{"compound": "Ag6CdIn", "space_group": "P4/mmm, No. 123", "method": "PBEsol", "density of states within about 0.2 eV of the Fermi level [states/eV per atom]": 0.293}
{"compound": "In2Al2P3Sb", "space_group": "R3m", "system": "-3% biaxial strain in the (11-20) plane, other dimensions held", "method": "HSE06", "density of states within about 0.2 eV of the Fermi level [states/eV per atom]": 0.034}
{"compound": "Pt7W", "space_group": "I4/mmm, No. 139", "method": "PBEsol", "density of states within about 0.2 eV of the Fermi level [states/eV per atom]": 1.057}
{"compound": "Ge3La2Pt2Si", "space_group": "Amm2, No. 38", "system": "uniaxial strain ∥ [001]: -1.5%", "method": "PBEsol", "density of states within about 0.2 eV of the Fermi level [states/eV per atom]": 0.366, "uniaxial stress, positive in tension [GPa]": -1.885}
{"compound": "AlAs2In2P", "space_group": "P-3m1, No. 164", "method": "LDA", "density of states within about 0.2 eV of the Fermi level [states/eV per atom]": 0.501}
{"compound": "MoNi8", "space_group": "I4/mmm, No. 139", "method": "r2SCAN", "density of states within about 0.2 eV of the Fermi level [states/eV per atom]": 1.199}
{"compound": "IrCu4Ag", "space_group": "P3m1", "method": "HISS", "density of states within about 0.2 eV of the Fermi level [states/eV per atom]": 0.367}
{"compound": "bcc Mo", "method": "r2SCAN", "density of states within about 0.2 eV of the Fermi level [states/eV per atom]": 0.575, "mean Fermi velocity [10⁵ m/s]": 8.302}
{"compound": "Ge2NiRuSm", "space_group": "I-4m2, No. 119", "system": "at 1.5 gigapascals", "method": "r2SCAN", "remark": "doubtful: the cells may be in different spin or electronic states, so their differences needn't come from the stated change", "density of states within about 0.2 eV of the Fermi level [states/eV per atom]": 1.457, "spin polarisation near the Fermi level [%]": 72.85, "largest spin moment on one atom [μB]": 5.574}
{"compound": "CrNi6Y", "space_group": "P4/mmm, No. 123", "method": "r2SCAN", "density of states within about 0.2 eV of the Fermi level [states/eV per atom]": 0.877, "spin polarisation near the Fermi level [%]": 81.29, "largest spin moment on one atom [μB]": 2.502, "orbital moment of the most magnetic element [μB]": -0.004}
{"compound": "AsHf3P", "space_group": "Cmcm, No. 63", "method": "HISS", "density of states within about 0.2 eV of the Fermi level [states/eV per atom]": 0.238}
{"compound": "MnPt6Ta", "space_group": "P4/mmm, No. 123", "method": "r2SCAN", "density of states within about 0.2 eV of the Fermi level [states/eV per atom]": 0.465, "spin polarisation near the Fermi level [%]": 4.49, "largest spin moment on one atom [μB]": 4.329, "orbital moment of the most magnetic element [μB]": 0.019}
{"compound": "Rh3IrAl4", "space_group": "P4/mmm", "system": "at 5 GPa", "method": "HSE12s", "density of states within about 0.2 eV of the Fermi level [states/eV per atom]": 0.158}
{"compound": "δ-Al3Ni2", "space_group": "P-3m1", "system": "+2.25% shear strain between [1-100] and [0001]", "method": "PBEsol", "density of states within about 0.2 eV of the Fermi level [states/eV per atom]": 0.264, "energy relative to the unstrained cell [meV/atom]": 1.937, "shear stress [GPa]": 2.105}
{"compound": "Al5Ru3Ti", "space_group": "Imm2, No. 44", "system": "at 10 gigapascals", "method": "LDA", "density of states within about 0.2 eV of the Fermi level [states/eV per atom]": 0.419}
{"compound": "Ti2Tl3", "space_group": "Fdd2, No. 43", "method": "PBEsol", "density of states within about 0.2 eV of the Fermi level [states/eV per atom]": 0.715}
{"compound": "MnNb2", "space_group": "P-3m1, No. 164", "method": "WC", "density of states within about 0.2 eV of the Fermi level [states/eV per atom]": 0.758}
{"compound": "Br3ClI2Rb2W", "space_group": "Fmm2, No. 42", "method": "optB86b-vdW", "density of states within about 0.2 eV of the Fermi level [states/eV per atom]": 1.216}
{"compound": "AuInPdZr", "space_group": "F-43m, No. 216", "system": "(111) in-plane biaxial strain of +2%", "method": "vdW-DF-C09", "density of states within about 0.2 eV of the Fermi level [states/eV per atom]": 0.456, "mean Fermi velocity [10⁵ m/s]": 5.655}
{"compound": "CGeSi8", "space_group": "R3m, No. 160", "system": "uniaxial strain ∥ [11-20]: -3%", "method": "SCAN", "density of states within about 0.2 eV of the Fermi level [states/eV per atom]": 0.054}
{"compound": "Mg4RhPd2Ag", "space_group": "R-3m", "system": "+3% biaxial strain in the (11-20) plane", "method": "r2SCAN", "density of states within about 0.2 eV of the Fermi level [states/eV per atom]": 0.397, "energy relative to the unstrained cell [meV/atom]": 13.56, "mean in-plane stress, positive in tension [GPa]": 4.277}
{"compound": "La4Te3", "space_group": "R-3m, No. 166", "method": "PBEsol", "density of states within about 0.2 eV of the Fermi level [states/eV per atom]": 1.012}
{"compound": "NbNi2", "space_group": "I4/mmm, No. 139", "method": "r²SCAN+rVV10", "density of states within about 0.2 eV of the Fermi level [states/eV per atom]": 0.484, "mean Fermi velocity [10⁵ m/s]": 3.949}
{"compound": "body-centered cubic Nb", "system": "(110) in-plane biaxial strain of -0.8%", "method": "AM05", "density of states within about 0.2 eV of the Fermi level [states/eV per atom]": 1.553, "mean Fermi velocity [10⁵ m/s]": 5.499}